{"compound": "monoclinic HfO2", "space_group": "P2_1/c, no. 14", "system": "Ba_Hf-Si_Hf associate, defect charge -2, C1 point symmetry", "method": "HSE06 at r2SCAN's lattice", "interatomic distance d_Si–O from the defect Si, averaged over 2 adjacent O atoms [Å]": 1.655}